When Sb2SeS2 [Pnma, no. 62] is calculated with r²SCAN+rVV10, the net magnetic moment μ is 0.00 μB/atom.
We ran r²SCAN+rVV10 on GaZn2Ti3 [P4/mmm, no. 123] (remark: the magnetic order is undecided) and found that its net magnetic moment μ is 0.00 μB/atom.
We ran DFT (r2SCAN) on Tb2TeS [R3m] (remark: 4f moments left out) and found that its net magnetic moment μ is 0.00 μB/atom.
We ran r²SCAN+rVV10 on GaIn3Te4 [I-42m, no. 121] and found that its net magnetic moment μ is 0.00 μB/atom.
We ran DFT (r2SCAN) on inverse spinel SnMg2O4 [Imma, no. 74] and found that its net magnetic moment μ is 0.00 μB/atom.
We ran DFT (r2SCAN) on HgAg2SiTe4 [I-4, no. 82] and found that its net magnetic moment μ is 0.00 μB/atom.
We ran r²SCAN+U on MgCoO2 [P4/mmm] and found that its net magnetic moment μ is 0.00 μB/atom.
We ran DFT (r2SCAN) on tetragonal TaYBa2O6 and found that its net magnetic moment μ is 0.00 μB/atom.
We ran rev-vdW-DF2 on Bi3Te2S [P-3m1] and found that its net magnetic moment μ is 0.00 μB/atom.
When Be2SiO4 [R-3] is calculated with r²SCAN+rVV10, the net magnetic moment μ is 0.00 μB/atom.
When CuAg2SbS4 [I-4, no. 82] is calculated with DFT (r2SCAN), the net magnetic moment μ is 0.00 μB/atom.
When AlMoFe2 [Fm-3m, no. 225] is calculated with DFT (r2SCAN), the net magnetic moment μ is 0.00 μB/atom.